Computed values

When a nitrogen-on-sulfur substitution (N_S) (site 2 of 3) in Pb6 S5 Se1 [P-3m1, No. 164] (1-in-15 replacement) is calculated with AM05 (remark: doubtful: it includes the strain energy of another functional's geometry), the substitution energy is 3.4 eV. We ran PBEsol+D3(BJ) on In substituting for Zn (3-fold site) in CdZnSiO4 [Cm] (1 in 4) (remark: doubtful: it includes the strain energy of another functional's geometry) and found that its substitution energy is 1.6 eV. We ran PBEsol on a hafnium-on-zirconium substitution (Hf_Zr) in C1 N2 Nb2 Zr1 [P-3m1, No. 164] (1-in-4 replacement) and found that its substitution energy is 0.1 eV. When a chromium-on-tungsten substitution (Cr_W) in MnWN2 (manganese tungsten nitride) [P63/mmc, No. 194] (1-in-8 replacement) is calculated with r²SCAN (remark: doubtful: it includes the strain energy of another functional's geometry), the substitution energy is 0.1 eV.